* ordered In0.875Ga0.125P0.125As0.875 (#1): HSE06 calculated width of the largest electronic gap close to E_F 0.532 eV, calculated energy separation between the highest filled and lowest empty states 0.532 eV
* Cs3 F6 Y1 (#2), neutral F-site vacancy (site 3 of 3), 30-atom cell: r2SCAN calculated width of the largest electronic gap close to E_F 5.317 eV, calculated energy separation between the highest filled and lowest empty states 0.641 eV
* ordered Si0.5Ge0.1Sn0.4 (#5), Pb replacing Si (site 5 of 5), 1 in 15: HSE06 calculated width of the largest electronic gap close to E_F 0.492 eV, calculated energy separation between the highest filled and lowest empty states 0.492 eV
* KTeOF3 (P21), In substituting for Te, 25% In: HSE06 (remark: doubtful) calculated width of the largest electronic gap close to E_F 3.550 eV
* As2 Pt1 Rb2 (#15): HSE06 calculated width of the largest electronic gap close to E_F 1.407 eV, calculated energy separation between the highest filled and lowest empty states 1.407 eV
* Pb4S2SeTe (P-1), Bi substituting for Te, 1 in 4: AM05 calculated width of the largest electronic gap close to E_F 0.327 eV, calculated energy separation between the highest filled and lowest empty states 0.000 eV
* Fr1 Li1 Po1 (#129), Na replacing Li, 1 in 8: HSE06 calculated width of the largest electronic gap close to E_F 1.812 eV, calculated energy separation between the highest filled and lowest empty states 1.812 eV
* Ge4 Si3 (#119): r2SCAN calculated width of the largest electronic gap close to E_F 0.543 eV, calculated energy separation between the highest filled and lowest empty states 0.543 eV
* B1 Be2 F1 O3 (#167): DSH calculated width of the largest electronic gap close to E_F 11.29 eV, calculated energy separation between the highest filled and lowest empty states 11.29 eV
* Be2SSe (I-42d), Sb substituting for S, 1 in 8: r2SCAN+rVV10 calculated width of the largest electronic gap close to E_F 1.486 eV, calculated energy separation between the highest filled and lowest empty states 0.000 eV
* Ge5 Hf1 N8 (#166), P replacing N (next to 4 Ge), 1 in 16: optPBE-vdW calculated width of the largest electronic gap close to E_F 0.310 eV, calculated energy separation between the highest filled and lowest empty states 0.310 eV
* HgTe (P3221): HSEsol calculated width of the largest electronic gap close to E_F 0.752 eV, calculated energy separation between the highest filled and lowest empty states 0.752 eV [experiment: HgTe (F-43m): band gap = 0.0 eV (300 K)]
* hexagonal InGaO3 (#194), Pb replacing In, 25% Pb: HSE06 calculated width of the largest electronic gap close to E_F 1.012 eV, calculated energy separation between the highest filled and lowest empty states 0.000 eV [experiment: undoped InGaO3 (β-Ga2O3 type, C2/m): band gap = 3.3 eV (approximate)]
* Ag2 Cd1 Se1 Si1 Te3 (#8): DD-PBE0+SOC calculated width of the largest electronic gap close to E_F 0.764 eV, calculated energy separation between the highest filled and lowest empty states 0.764 eV
* Al3 As5 B2 (#119): TASK calculated width of the largest electronic gap close to E_F 1.245 eV, calculated energy separation between the highest filled and lowest empty states 1.245 eV
* K2NiF4-type Ba2ZrO4, Cs replacing Ba, 1 in 10: r2SCAN+D3(BJ) calculated width of the largest electronic gap close to E_F 3.617 eV, calculated energy separation between the highest filled and lowest empty states 0.000 eV